Q: What does transition-state theory on rev-vdW-DF2//r²SCAN+rVV10 give for the reaction O-H* + Hf(NEtMe)4 → O-Hf(NEtMe)3* + HNEtMe (Hf(NEtMe)4 = tetrakis(ethylmethylamido)hafnium) at a full inhibitor layer of butylphosphonic acid (bound by BuPO3H2 + OH* → PC4H10O3* + H2O; 3.3 per nm²), less one molecule per cell, on amorphous HfO2 with 6.7 OH per nm² (1.19 nm² cell, gas at 10 Pa) (remark: not checked against measurements; one patch of a glass that a learned potential made; with estimated vibrations)?
A: The base-10 logarithm of the unimolecular rate constant from the adsorbed state in s⁻¹ at 250 °C is 2.9.

Task: estimate the DFT (r2SCAN) result for an O atom (bonded to 2 In and 1 Ga; 2.71 Å from the defect) at an O vacancy holding one H (charge +1; as H on metal; the missing O was bonded to 2 In, 1 Ga and 1 Zn; nearest metals Ga at 2.0 Å, Zn at 2.2 Å, In at 2.4 Å, In at 2.6 Å and In at 2.8 Å) in amorphous In-Ga-Zn oxide (In:Ga:Zn = 4:1:1) (remark: not checked against measurements; a learned potential made the glass; without the cell's charged background, about 0.2 eV higher per unit of positive charge; with the core hole its sign may differ).
Answer: O 1s binding energy shift in the initial-state approximation, relative to the O mean in the pristine film -0.14 eV and O 1s BE shift (initial state only, same atom, defective minus pristine) 0.27 eV

Task: estimate the scalar-relativistic MP2 result for the Co–I pair (neutral atoms, isolated) (lowest-energy state found, separate α and β spatial orbitals) (remark: unlike r2SCAN's).
Answer: number of spin-up minus spin-down electrons with the atoms 1.2 Å apart 0.00

Task: estimate the PBE0-D3(BJ)//ωB97X-D3(BJ) result for the gas-phase dissociative electron attachment e⁻ + ZnCpCl → ZnCp + Cl⁻ (remark: not checked against measurements).
Answer: 0 K thermochemical threshold energy 0.80 eV

Q: What does HSE06-D3(BJ)//r²SCAN+rVV10 give for the reaction O-H* + CoCp2 → O-Co(C5H5)* + CpH (CoCp2 = bis(cyclopentadienyl)cobalt) on Cu$_{2}$O(100) slab with 5.6 bridge-bonded OH per nm² (native Cu oxide model) (surface cell area 1.43 nm²) (remark: not checked against measurements; its electronic state is in doubt)?
A: The reaction energy from the separated reactants to the separated products is 0.11 eV and the energy required to desorb the gaseous product is -0.05 eV.

Q: What does LAK + Boltzmann transport with a constant mean free path give for BaNb$_{7}$O$_{9}$ (space group P4/mmm, tetragonal) (r2SCAN-relaxed structure) (remark: the same calculation in r2SCAN missed its lab check; so anisotropic that a polycrystal's value can lie far from the mean)?
A: The low-field Hall coefficient R$_{0}$ for H ∥ a at T = 295 K is 5.00 ×10⁻¹⁰ m³/C, the low-field ordinary R$_{H}$ (295 K, H ∥ c) is -7.21 ×10⁻¹⁰ m³/C and the orientation-averaged normal Hall coefficient at 295 K (low field, negative for n-type conduction) is 0.934 ×10⁻¹⁰ m³/C.

Task: estimate the optB88-vdW//rev-vdW-DF2 result for the reaction MoO2(acac)2* → MoO2(acac)* + acac* on Mo(321) (acac: acetylacetonate) (remark: the same calculation in rev-vdW-DF2 missed its lab check; the barrier may be far too high, as the path may not begin at the reactant's lowest pose; the saddle is mainly another motion than the bond's breaking).
Answer: activation energy (E$_{a}$) relative to the adsorbed reactant state 1.09 eV and transition-state energy referenced to the vapor-phase reactant -5.45 eV

Q: What does r²SCAN-D4//ωB97X-D3(BJ) give for the reaction NiI(g) + e⁻ → Ni⁺(g) + I⁻(g) + e⁻ (remark: not checked against measurements)?
A: The 0 K thermochemical threshold energy is 8.09 eV.

Task: estimate the transition-state theory on HSE06-D3(BJ)//r²SCAN+rVV10 result for the reaction O-H* + RuCp2 → O-Ru(C5H5)* + CpH (RuCp2 = bis(cyclopentadienyl)ruthenium) on a-SiO$_{2}$ (4.1 OH/nm²) (cell footprint 1.45 nm², gas pressure set to 10 Pa) (remark: r2SCAN+rVV10 missed its lab check on sticking probabilities; includes a surface proton's move; one patch of a glass that a learned potential made; the adsorbed and transition states count from slightly different forms of the surface; the reference surface relaxed to a lower form; the slab has a lower form).
Answer: log10 of the net turnover frequency in s⁻¹ at 150 °C, neglecting competing reactions -14.0, log10 of the net turnover frequency in s⁻¹ at 250 °C, neglecting competing reactions -10.5, log10 of the net turnover frequency in s⁻¹ at 350 °C, neglecting competing reactions -8.2 and log10 of the net turnover frequency in s⁻¹ at 450 °C, neglecting competing reactions -6.7

Task: estimate the r²SCAN+rVV10 result for one He atom on free-standing monolayer h-BN with a four-atom hole (one N and its three neighbours) whose 6 rim atoms each carry one H (at the transition state for permeation).
Answer: maximum displacement d$_{max}$ of any atom in the sheet 0.07 Å, strain energy of the sheet 0.01 eV and total spin magnetic moment 0.00 Bohr magnetons

Task: estimate the r²SCAN on r²SCAN+rVV10 geometries result for the reaction Si-O + H2O → Si-OH + H-O of one molecule with one Si-O bond in organosilicate glass (SiCOH) with CH3/Si = 2/3 (Si$_{27}$C$_{18}$O$_{45}$H$_{54}$ model) (for one representative 1.63 Å Si–O bond, attacked Si coordinated by 3 O and 1 C, leaving O by 2 Si, Si–O–Si angle 145°) (remark: the same calculation in r2SCAN+rVV10 missed its lab check on reaction energies; the glass is a bond-switching model).
Answer: net reaction energy E$_{rxn}$ (reference: molecule in vacuum and empty glass matrix, negative values favorable) 0.11 eV

Q: What does DFT (r2SCAN) give for a vacancy of O in wurtzite ZnO (space group P63mc) (in its lowest form at each charge) (remark: not checked against measurements)?
A: The lowest eigenvalue of the elastic dipole tensor in charge state 0 (positive for lattice expansion) is -9.4 eV, the intermediate eigenvalue of the elastic dipole tensor in charge state 0 (positive for lattice expansion) is -9.4 eV and the elastic dipole tensor, max. principal value (q = 0, > 0 for expansion) is -9.1 eV.

Task: estimate the r²SCAN on PBEsol geometries result for randomly distributed C interstitials in Ru (space group P6$_{3}$/mmc, hexagonal) (defect-to-lattice-site ratio 12.0:100).
Answer: density of states at the Fermi level 0.85 states/(eV atom)

Q: What does ωB97M-V/SMD//B3LYP-D4 give for H$_{3}$PO$_{4}$ attack on a Ge(OH)F$_{2}$-OGe(OH)$_{3}$ cluster representing GeO$_{2}$ with Ge–O bond rupture in aqueous medium (3 additional explicit H₂O, etchant at 1 mol L⁻¹, associative reaction path) (remark: this method missed its lab check)?
A: The electronic energy of adduct INT3 minus the sum of the electronic energies of the isolated reactants is -95.0 kJ mol⁻¹, the electronic energy of the fourth transition state relative to the separated reactants (2 H transfers) is -71.5 kJ/mol, the electronic energy of the adduct formed as the fourth intermediate, taking the reactants at infinite separation as zero is -85.3 kJ mol⁻¹, the ΔE$_{el}$(TS5, Ge–O cleavage) vs. separated reactants is -76.0 kJ mol⁻¹ and the electronic energy of the product complex relative to the isolated reactants is -90.7 kJ mol⁻¹.

Task: estimate the PBEsol (partly with r²SCAN force constants) + T-matrix and Boltzmann transport result for $\mathrm{Na_{i}}$ in corundum (Al$_{2}$O$_{3}$) (defect charge +1, conc. 1E20 cm-3, w/o free-carrier scattering, directional avg.) (remark: the same calculation in r2SCAN missed its lab check on dopants that give free carriers; the defect's scattering is probably a little low).
Answer: reduction in lattice thermal conductivity at 300 K 14 % and defect-induced thermal resistivity at 300 K 4.3 m K/kW

Task: estimate the hybrid DFT (HSE06) result for an O vacancy holding two H (charge +1; as H2; the missing O was bonded to 2 In and 1 Ga; nearest metals In at 2.1 Å, Ga at 2.3 Å, In at 3.0 Å, Ga at 3.7 Å and Ga at 3.8 Å) in amorphous InGaZnO4 (remark: not checked against measurements; a learned potential made the glass; it may ionize in a larger cell).
Answer: energy of charge state q minus the mean energy of states q−1 and q+1 (q is never stable when positive) 1.63 eV

Q: What does optB88-vdW//rev-vdW-DF2 give for the decomposition of surface-bound CH$_{3}$CHC to surface-bound CH$_{2}$CHC and hydrogen adatom on Ni(111) (remark: the same calculation in rev-vdW-DF2 missed its lab check)?
A: The activation energy (E$_{a}$) relative to the adsorbed reactant state is 0.90 eV.

Q: What does PBE0-D3(BJ)/SMD//B3LYP-D4 with no outer waters give for [Zn(H$_{2}$O)$_{6}$]²⁺(aq) + C$_{2}$H$_{4}$N$_{4}$(aq) ⇌ [Zn(C$_{2}$H$_{4}$N$_{4}$)(H$_{2}$O)$_{5}$]²⁺(aq) + H$_{2}$O (ligand, in any protonation state: 3-amino-1,2,4-triazole) (remark: the same calculation in ωB97M-V/SMD missed its lab check; the method's mean absolute error on like measurements is 8.8 log units)?
A: The binding constant expressed as log10 K at 25 °C is 2.6.

Task: estimate the DD-PBE0 on HSE06 geometries result for a vacancy of C next to a vacancy of Si in 4H-SiC (space group P63mc) (4H polytype, charge -3, spin 1/2, on the hexagonal site of C and the quasi-cubic site of Si, about Cs symmetry, nucleus: Si with 4 C at 1.87 to 1.90 Å, 6.2 Å from the atom with the most spin, mean of 2 alike).
Answer: spin density integrated over the atom's Voronoi cell 0.011 electrons

Task: estimate the DFT (LDA) result for rock-salt MgO ((001) film at 0% biaxial strain, space group Fm-3m, pseudocubic axes a ≤ b, single domain at 0 K and fixed strain) (remark: not checked against measurements; r2SCAN+rVV10 misses the rise in permittivity seen in real (Be,Mg)O films).
Answer: avg. static dielectric constant κ 9.41, static out-of-plane permittivity 9.41, static dielectric tensor component ε$_{aa}$ 9.41, b-axis static dielectric constant 9.41 and static ε$_{r}$ along c 9.41

Q: What does r²SCAN on HSE06 geometries give for $\mathrm{Ni_{Si}}$ in c-Si (charge +1, spin 1/2, about C3v symmetry, nucleus: Si with 4 Si at 2.35 to 2.37 Å, 5.99 Å from the atom with the most spin, mean of 3 alike) (remark: sensitive to the k-mesh)?
A: The spin density integrated over the atom's Voronoi cell is 0.012 electrons.

Task: estimate the PBE0-D3(BJ)/SMD//B3LYP-D4 with 12 explicit outer waters result for the reaction [Ru(C$_{3}$H$_{4}$N$_{2}$)(H$_{2}$O)$_{5}$]²⁺ ⇌ [Ru(C$_{3}$H$_{4}$N$_{2}$)(OH)(H$_{2}$O)$_{4}$]⁺ + H⁺ in aqueous solution (ligand, in any protonation state: pyrazole) (remark: the same calculation in ωB97M-V/SMD missed its lab check; the method's mean absolute error on like measurements is 2.2 log units).
Answer: acid ionization constant (pK_a) at 25 °C 6.2

Q: What does optB88-vdW//rev-vdW-DF2 give for CH$_{2}$CH on Al/Ni-terminated NiAl(110) in the presence of preadsorbed Al(CH$_{3}$) (6.4 × 10¹⁴ cm⁻²) (supercell area of 0.94 nm²) (remark: the same calculation in rev-vdW-DF2 missed its lab check on clean surfaces; the layer rearranges into a higher form than its reference, and a lower one may exist)?
A: The ΔE$_{form}$ (ref. CH$_{4}$(g) and H$_{2}$(g)) is 3.01 eV and the adsorption energy relative to that on the clean surface (positive = destabilized) is 0.61 eV.

Task: estimate the harmonic transition-state theory on rev-vdW-DF2 result for the reaction WOCl$_{4}$* + SiI$_{3}$* → WOCl$_{3}$* + SiClI$_{3}$* on the Si-terminated tetragonal WSi$_{2}$(112) surface (remark: this method missed its lab check on barriers; the surface itself rearranges; an adsorbate has partly split; close to its periodic image, so may depend on the cell's size; the barrier may be far too high, as the path may not begin at the reactant's lowest pose; only an estimate, as no saddle converged; further bonds break past the saddle).
Answer: log10(k$_{rev}$/s⁻¹) at 300 °C, per site at unit coverages 3.7